Computed values

With PET-OMat-S (machine-learned potential), we obtain for K4SiCN4 (space group #12) a modulus of rigidity (Hill average) of 11.13 GPa, a VRH Young's modulus of 29.29 GPa, an ω_max(Γ) of the simulation cell of 1939 1/cm, a Poisson's ratio (Voigt–Reuss–Hill average) of 0.315, a v_L (polycrystal) of 4.544 km s⁻¹ and an aggregate shear-wave velocity V_S of 2.360 km s⁻¹.

With PET-MAD-S 1.6 (machine-learned potential), we obtain for In4Al3P6As (space group Cm) a modulus of rigidity (Hill average) of 35.79 GPa, a VRH Young's modulus of 91.57 GPa, a Poisson's ratio (Voigt–Reuss–Hill average) of 0.279, a Vickers hardness H_V from an empirical formula of 5.405 GPa, a v_L (polycrystal) of 5.397 km s⁻¹ and an aggregate shear-wave velocity V_S of 2.987 km s⁻¹.

Calculations on YTlTe2 (space group #12) with PET-OMAD-S (machine-learned potential) yield a modulus of rigidity (Hill average) of 20.27 GPa, a VRH Young's modulus of 51.05 GPa, a Poisson's ratio (Voigt–Reuss–Hill average) of 0.259, a v_L (polycrystal) of 3.002 km s⁻¹, an aggregate shear-wave velocity V_S of 1.711 km s⁻¹ and a θ_D^el of 176.7 K.

Calculations on NaInRuH6 (space group #149) with MACE-MPA-0 (machine-learned potential) yield a modulus of rigidity (Hill average) of 23.69 GPa, a VRH Young's modulus of 62.35 GPa, an elastic stiffness c11 of 141.7 GPa, an elastic stiffness c12 of 75.67 GPa, an elastic stiffness c13 of 20.83 GPa and an elastic stiffness c33 of 61.51 GPa.

Calculations on Mo2PtS6 (space group #12) with r²SCAN+rVV10 yield a modulus of rigidity (Hill average) of 34.46 GPa, a VRH Young's modulus of 85.00 GPa and a Poisson's ratio (Voigt–Reuss–Hill average) of 0.233.

With PBEsol, we obtain for PtAg4Sn (space group #12) a modulus of rigidity (Hill average) of 30.54 GPa, a VRH Young's modulus of 84.92 GPa, a Poisson's ratio (Voigt–Reuss–Hill average) of 0.390, a v_L (polycrystal) of 3.756 km s⁻¹, an aggregate shear-wave velocity V_S of 1.593 km s⁻¹ and a θ_D^el of 207.9 K.

With MACE-MPA-0 (machine-learned potential), we obtain for MnCo4 (space group #87) a modulus of rigidity (Hill average) of 82.83 GPa, a VRH Young's modulus of 208.0 GPa, an elastic stiffness c11 of 228.2 GPa, an elastic stiffness c12 of 74.43 GPa, an elastic stiffness c13 of 117.1 GPa and an elastic stiffness c33 of 203.5 GPa.

With PET-OMat-S (machine-learned potential), we obtain for Sc3Zr3Ru3CuPt2 (space group Imm2) a modulus of rigidity (Hill average) of 44.70 GPa, a VRH Young's modulus of 121.7 GPa, an ω_max(Γ) of the simulation cell of 263.3 1/cm, a ScZrRuPt–ScZrRuCu mixing energy (F-43m endmembers as reference) of -7.789 meV atom⁻¹, a Poisson's ratio (Voigt–Reuss–Hill average) of 0.362 and a v_L (polycrystal) of 4.733 km s⁻¹.

With MACE-MPA-0 (machine-learned potential), we obtain for WRuNi2 (space group #139) a modulus of rigidity (Hill average) of 106.0 GPa, a VRH Young's modulus of 282.8 GPa, an elastic stiffness c11 of 361.1 GPa, an elastic stiffness c12 of 257.8 GPa, an elastic stiffness c13 of 222.2 GPa and an elastic stiffness c33 of 419.3 GPa.

Calculations on InGa2Al3P6 (space group #156) with PET-OMat-S (machine-learned potential) yield a modulus of rigidity (Hill average) of 43.18 GPa, a VRH Young's modulus of 108.6 GPa, an elastic stiffness c11 of 135.3 GPa, an elastic stiffness c12 of 49.11 GPa, an elastic stiffness c13 of 35.47 GPa and an elastic stiffness c33 of 159.5 GPa.

With PBEsol, we obtain for LiYAuIn (space group #216) a modulus of rigidity (Hill average) of 47.45 GPa, a VRH Young's modulus of 119.8 GPa, an elastic stiffness c11 of 121.9 GPa, an elastic stiffness c12 of 64.98 GPa, an elastic stiffness c44 of 66.84 GPa and a Poisson's ratio (Voigt–Reuss–Hill average) of 0.262.

Calculations on YBiO2Se (space group #63) with MACE-MPA-0 (machine-learned potential) yield a modulus of rigidity (Hill average) of 20.06 GPa, a VRH Young's modulus of 55.26 GPa, an ω_max(Γ) of the simulation cell of 515.4 1/cm, a Bi2O2Se–Y2O2Se mixing energy (I4/mmm endmembers as reference) of 5.403 meV atom⁻¹, a Poisson's ratio (Voigt–Reuss–Hill average) of 0.377 and a v_L (polycrystal) of 3.738 km s⁻¹.

Calculations on In3AlGa2P5Bi (space group #8) with PET-OMAD-S+D3(BJ) (machine-learned potential) yield a modulus of rigidity (Hill average) of 28.27 GPa, a VRH Young's modulus of 74.48 GPa, an ω_max(Γ) of the simulation cell of 421.3 1/cm, an In3Al3P5Bi–In3Ga3P5Bi mixing energy (Cm endmembers as reference) of -9.838 meV atom⁻¹, a Poisson's ratio (Voigt–Reuss–Hill average) of 0.317 and a v_L (polycrystal) of 4.542 km s⁻¹.

Calculations on CrAg8 (space group #139) with MACE-MPA-0 (machine-learned potential) yield a modulus of rigidity (Hill average) of 29.16 GPa, a VRH Young's modulus of 78.70 GPa, an elastic stiffness c11 of 135.7 GPa, an elastic stiffness c12 of 49.68 GPa, an elastic stiffness c13 of 76.85 GPa and an elastic stiffness c33 of 107.1 GPa.

Calculations on ZrV5Ga2N2 (space group #38) with PET-OMat-S (machine-learned potential) yield a modulus of rigidity (Hill average) of 76.22 GPa, a VRH Young's modulus of 197.4 GPa, an ω_max(Γ) of the simulation cell of 616.2 1/cm, a Zr3GaN–V3GaN mixing energy (Cmcm endmembers as reference) of 41.55 meV atom⁻¹, a Poisson's ratio (Voigt–Reuss–Hill average) of 0.295 and a v_L (polycrystal) of 6.280 km s⁻¹.

With PET-OMAD-S (machine-learned potential), we obtain for CaMg2ZnBi2N6 (space group P1) a modulus of rigidity (Hill average) of 42.22 GPa, a VRH Young's modulus of 111.5 GPa, an ω_max(Γ) of the simulation cell of 653.1 1/cm, a CaMg3Bi2N6–CaZn3Bi2N6 mixing energy (P1 endmembers as reference) of 4.924 meV atom⁻¹, a Poisson's ratio (Voigt–Reuss–Hill average) of 0.321 and a v_L (polycrystal) of 5.154 km s⁻¹.

With PET-OMat-S (machine-learned potential), we obtain for K2Li2HfSe4 (space group #12) a modulus of rigidity (Hill average) of 18.79 GPa, a VRH Young's modulus of 46.85 GPa, a Poisson's ratio (Voigt–Reuss–Hill average) of 0.247, a v_L (polycrystal) of 3.574 km s⁻¹, an aggregate shear-wave velocity V_S of 2.072 km s⁻¹ and a θ_D^el of 235.0 K.

With r2SCAN, we obtain for Na2MoO2Se2 (space group #15) a modulus of rigidity (Hill average) of 7.26 GPa, a VRH Young's modulus of 18.72 GPa, a Poisson's ratio (Voigt–Reuss–Hill average) of 0.290, a v_L (polycrystal) of 2.671 km s⁻¹ and an aggregate shear-wave velocity V_S of 1.454 km s⁻¹.

With PET-OMAD-S (machine-learned potential), we obtain for WMo2AlN4 (space group #156) a modulus of rigidity (Hill average) of 53.66 GPa, a VRH Young's modulus of 150.1 GPa, an elastic stiffness c11 of 281.7 GPa, an elastic stiffness c12 of 191.7 GPa, an elastic stiffness c13 of 214.4 GPa and an elastic stiffness c33 of 537.7 GPa.

With PBEsol, we obtain for Sr2SiO4 (space group #11) a modulus of rigidity (Hill average) of 26.18 GPa, a VRH Young's modulus of 69.36 GPa, a Poisson's ratio (Voigt–Reuss–Hill average) of 0.325, a v_L (polycrystal) of 4.819 km s⁻¹ and an aggregate shear-wave velocity V_S of 2.454 km s⁻¹.

Calculations on Ag2AuCu2 (space group #8) with PET-OMAD-S (machine-learned potential) yield a modulus of rigidity (Hill average) of 33.42 GPa, a VRH Young's modulus of 92.82 GPa, an ω_max(Γ) of the simulation cell of 187.2 1/cm, an Au3Cu2–Ag3Cu2 mixing energy (C2/m endmembers as reference) of -19.41 meV atom⁻¹, a Poisson's ratio (Voigt–Reuss–Hill average) of 0.389 and a v_L (polycrystal) of 3.875 km s⁻¹.

Calculations on SrAuSi (space group P-6m2) with PET-OMat-S (machine-learned potential) yield a modulus of rigidity (Hill average) of 26.56 GPa, a VRH Young's modulus of 69.05 GPa, an elastic stiffness c11 of 121.4 GPa, an elastic stiffness c12 of 58.51 GPa, an elastic stiffness c13 of 38.57 GPa and an elastic stiffness c33 of 56.19 GPa.

Calculations on LiCaAs (space group P-6m2) with LDA yield a modulus of rigidity (Hill average) of 31.49 GPa, a VRH Young's modulus of 77.92 GPa, an elastic stiffness c11 of 115.7 GPa, an elastic stiffness c12 of 34.73 GPa and an elastic stiffness c13 of 9.54 GPa.

Calculations on Cd3Hg3Se5Te (space group P3m1) with PET-OMat-S (machine-learned potential) yield a modulus of rigidity (Hill average) of 14.13 GPa, a VRH Young's modulus of 37.98 GPa, an elastic stiffness c11 of 64.05 GPa, an elastic stiffness c12 of 30.34 GPa, an elastic stiffness c13 of 26.94 GPa and an elastic stiffness c33 of 68.46 GPa.